DFT results

r²SCAN on HSE06 geometries run on wurtzite GaN (P63mc), In on Ga's site next to Mn on Ga's site, charge +1, spin 3/2, about C1 symmetry, nucleus: Mn with 4 N at 1.86 to 1.93 Å, part of the defect and with the most spin (remark: not checked against measurements) finished: ⁵⁵Mn quadrupole coupling constant C_Q = -54.9 MHz
PBEsol on HSE06 geometries run on beta-silicon carbide, point defect Mn_Si, 3C polytype, charge -2, spin 5/2, about Td symmetry, nucleus: Mn with 4 C at 2.06 Å, part of the defect and with the most spin (remark: not checked against measurements) finished: ⁵⁵Mn quadrupole coupling constant C_Q = 0.00 MHz
HSE run on HfZrO4 (Pc), Mn on Hf's site, polar orthorhombic phase, Hf and Zr in alternate (001) planes, charge 0, spin 3/2, about C1 symmetry, nucleus: Mn with 6 O at 1.85 to 2.06 Å, part of the defect and with the most spin (remark: not checked against measurements) finished: ⁵⁵Mn quadrupole coupling constant C_Q = 10.0 MHz, η_Q = 0.83
PBEsol on HSE06 geometries run on sinoite (disilicon dinitride oxide), point defect Mn_Si, charge +1, spin 1, about C1 symmetry, nucleus: Mn with 1 O at 1.68 Å and 3 N at 1.75 to 1.76 Å, part of the defect and with the most spin (remark: not checked against measurements) finished: ⁵⁵Mn quadrupole coupling constant C_Q = 15.2 MHz